First-principles data

We ran r2SCAN meta-GGA on Ir on Si's site in 4H-SiC (P63mc) (on the hexagonal site of Si, net spin 0 μB at charge +1 and 1 μB at charge 0) (remark: such barriers missed their lab check, and real ones can be far lower) and found that its Marcus capture barrier (electron capture at charge +1) is 0.70 eV, its classical capture barrier from the configuration-coordinate curves (hole capture at charge 0) is 1.44 eV and its Marcus capture barrier (hole capture at charge 0) is 1.24 eV.
We ran HSE06 hybrid DFT on Cl_Si in diamond cubic elemental silicon (net spin 0 μB at charge +1 and 1 μB at charge 0) (remark: the spin is unsure; may be a broken-symmetry spin state; other motions may carry the capture; such barriers missed their lab check, and real ones can be far lower) and found that its Marcus capture barrier (electron capture at charge +1) is 0.12 eV.
We ran DD-r²SCAN on C_O in beta-gallium sesquioxide (#12) (on the O site with 3 Ga neighbours at a mean 1.87 Å, net spin 1 μB at charge +1 and 0 μB at charge 0) (remark: one charge is never the lowest (negative U); the host also self-traps holes; such barriers missed their lab check, and real ones can be far lower) and found that its Marcus capture barrier (hole capture at charge 0) is 0.23 eV.
When Ag_Si in β-trisilicon tetranitride (net spin 3 μB at charge 0 and 2 μB at charge -1) is calculated with HISS (remark: such barriers missed their lab check, and real ones can be far lower), the Marcus capture barrier (hole capture at charge -1) is 0.09 eV.
We ran DD-r²SCAN on Ruᵢ in α-aluminum(III) oxide (net spin 1 μB at charge +3 and 0 μB at charge +2, in a metastable form at charge +3) (remark: such barriers missed their lab check, and real ones can be far lower) and found that its Marcus capture barrier (hole capture at charge +2) is 0.55 eV.
When Mg_Hf in monoclinic ordered Hf₀.₅Zr₀.₅O₂ (#7) (net spin 1 μB at charge +1 and 0 μB at charge 0, in a metastable form at charge 0) is calculated with HSE06 hybrid DFT (remark: the same atoms are lower as another defect; from an extrapolated curve; such barriers missed their lab check, and real ones can be far lower), the Marcus capture barrier (electron capture at charge +1) is 2.12 eV.
We ran DD-r²SCAN on a vacancy of Si in HfSiO4 (I41/amd) (net spin 3 μB at charge +1 and 2 μB at charge 0) (remark: the same atoms are lower as another defect; the spin is unsure; a real capture probably passes through an excited state; such barriers missed their lab check, and real ones can be far lower) and found that its Marcus capture barrier (hole capture at charge 0) is 0.12 eV.
We ran r2SCAN meta-GGA on Al_Si in alpha-quartz silicon(IV) oxide (#154) (net spin 2 μB at charge +1 and 1 μB at charge 0) (remark: one charge would lose its carrier to a band; depends on the cell's size; from an extrapolated curve; such barriers missed their lab check, and real ones can be far lower) and found that its Marcus capture barrier (hole capture at charge 0) is 0.22 eV.
When V_Si in sinoite (disilicon dinitride oxide) (net spin 1 μB at charge +1 and 0 μB at charge 0) is calculated with DD-r²SCAN (remark: such barriers missed their lab check, and real ones can be far lower), the Marcus capture barrier (hole capture at charge 0) is 0.22 eV.
We ran HSE06 hybrid DFT on Cᵢ in baddeleyite-type hafnium(IV) oxide (net spin 1 μB at charge -3 and 0 μB at charge -4, in a metastable form at charge -3) (remark: one charge is never the lowest (negative U); the same atoms are lower as another defect; the host also self-traps holes; such barriers missed their lab check, and real ones can be far lower) and found that its Marcus capture barrier (hole capture at charge -4) is 1.31 eV.
We ran HSE06 hybrid DFT on Y_Si in zincblende Si₀.₅Ge₀.₅ (an ordered alloy, net spin 1 μB at charge 0 and 0 μB at charge -1) (remark: other motions may carry the capture; such barriers missed their lab check, and real ones can be far lower) and found that its Marcus capture barrier (electron capture at charge 0) is 0.52 eV.
We ran HISS on Fe on In's site in bixbyite In2O3 (Ia-3) (on the In site with 6 O neighbours at a mean 2.18 Å, net spin 3 μB at charge +2 and 4 μB at charge +1, in a metastable form at charge +1) (remark: a lower electronic state was found; such barriers missed their lab check, and real ones can be far lower) and found that its Marcus capture barrier (electron capture at charge +2) is 1.05 eV.
When Ir on In's site in zinc-blende InP (F-43m) (net spin 0 μB at charge +2 and 1 μB at charge +1) is calculated with r2SCAN meta-GGA (remark: such barriers missed their lab check, and real ones can be far lower), the Marcus capture barrier (electron capture at charge +2) is 0.81 eV, the classical capture barrier from the configuration-coordinate curves (hole capture at charge +1) is 0.00 eV and the Marcus capture barrier (hole capture at charge +1) is 0.00 eV.
When the V_Ga-As_N complex in wurtzite gallium mononitride (#186) (net spin 1 μB at charge 0 and 0 μB at charge -1) is calculated with DD-r²SCAN (remark: the same atoms are lower as another defect; it has rearranged away from the named sites; other motions may carry the capture; the carrier changes its orbital on the way; one vibration describes it poorly; one charge is never the lowest (negative U); such barriers missed their lab check, and real ones can be far lower), the Marcus capture barrier (hole capture at charge -1) is 0.55 eV.
When Te_O in baddeleyite (zirconium(IV) oxide) (on the O site with 4 Zr neighbours at a mean 2.21 Å, net spin 1 μB at charge +5 and 0 μB at charge +4, in a metastable form at charge +4) is calculated with r2SCAN meta-GGA (remark: it has rearranged away from the named sites; one charge is never the lowest (negative U); an unsure charge correction; such barriers missed their lab check, and real ones can be far lower), the Marcus capture barrier (electron capture at charge +5) is 2.22 eV.
We ran DD-r²SCAN on Cr on Ga's site in zinc-blende GaAs (F-43m) (net spin 3 μB at charge 0 and 4 μB at charge -1) (remark: such barriers missed their lab check, and real ones can be far lower) and found that its Marcus capture barrier (electron capture at charge 0) is 0.44 eV and its Marcus capture barrier (hole capture at charge -1) is 0.74 eV.
When Mn_La in hexagonal lanthanum sesquioxide (net spin 3 μB at charge +1 and 4 μB at charge 0, in a metastable form at charge 0) is calculated with HSE06 hybrid DFT (remark: one charge is never the lowest (negative U); such barriers missed their lab check, and real ones can be far lower), the Marcus capture barrier (electron capture at charge +1) is 0.64 eV.
We ran HSE06 hybrid DFT on Ti_Ge in α-germanium (net spin 0 μB at charge 0 and 1 μB at charge -1) (remark: such barriers missed their lab check, and real ones can be far lower) and found that its Marcus capture barrier (electron capture at charge 0) is 1.12 eV, its classical capture barrier from the configuration-coordinate curves (hole capture at charge -1) is 0.82 eV and its Marcus capture barrier (hole capture at charge -1) is 0.88 eV.